With LDA, we obtain for tetragonal TaAg₈ (I4/mmm) (remark: doubtful: it includes the strain energy of another functional's geometry) a heat of formation of 0.21 eV per atom.
Calculations on monoclinic B₆As₅Sb (Pm) ((100)-plane biaxial strain: -3%) with sX-LDA yield a computed Eg of 0.79 eV.
With optB86b-vdW, we obtain for tetragonal Ta₇Cr (I4/mmm) a mean atomic volume of 17.2 Å³/atom.
Calculations on orthorhombic silver antimony disulfide (Pnma) with HSE06+D3 yield an onset energy of strong light absorption (abs. coeff. 10/μm) of 2.571 eV, a reflectance at 589 nm of 29.11 %, a 589 nm refractive index of 3.344, an extinction coefficient k at 589 nm of 0.003, a 193 nm refractive index of 1.957 and an extinction coefficient k at 193 nm of 1.671.
With HSE06+D3, we obtain for tetragonal carbon dioxide (P4₂/mnm) a lattice parameter c of 4.817 Å, a mass density of 1.613 g/cm³ and an average nearest-neighbor distance ⟨dNN⟩ of 1.162 Å. Measurements on CO2 (solid, Pa-3) find a density of 1.53 g/cm³ (solid).
Calculations on FeNi8Ag2 (C2/m) with MACE-MPA-0 (machine-learned potential) yield a mean atomic volume of 12.3 Å³/atom.
With PET-OMAD-S (machine-learned potential), we obtain for HgGa4As4S (R3m) a mean atomic volume of 23.2 Å³/atom.
With LDA, we obtain for trigonal TlHgSbBr₆ (P312) (remark: doubtful: it includes the strain energy of another functional's geometry) a heat of formation of -0.84 eV per atom.